Simulation summary

- GeMn2 (P-62m, #189), (11-21) facet, MnGe-terminated, with Mn beneath and, on the other side, terminated by 2 Ge, with 2 Mn beneath: r²SCAN surface energy γ̄ (mean of top and bottom surfaces) 1.26 J/m², average of the principal surface stresses (mean of both faces, tension positive) 0.3 N/m
- cubic Laves phase Rh2Y, (111) facet, terminated by half a plane of Y, with Rh beneath and, on the other side, terminated by half a plane of Y, with 3 Rh beneath: r²SCAN surface energy γ̄ (mean of top and bottom surfaces) 1.95 J/m², average of the principal surface stresses (mean of both faces, tension positive) 1.9 N/m
- BeS4Zn3 (P-43m, #215), (110) facet, S-terminated, with 2 Zn beneath and, on the other side, ZnBeS2-terminated, with S beneath: r²SCAN surface energy γ̄ (mean of top and bottom surfaces) 0.56 J/m², average of the principal surface stresses (mean of both faces, tension positive) 0.3 N/m
- chalcopyrite AlCuS2, (101) facet, Cu-terminated, with S and Cu beneath and, on the other side, S-terminated, with Al, S and Al beneath: r²SCAN surface energy γ̄ (mean of top and bottom surfaces) 0.63 J/m², unoccupied surface-state depth (Ec − Ess) 0.14 eV, average of the principal surface stresses (mean of both faces, tension positive) -0.2 N/m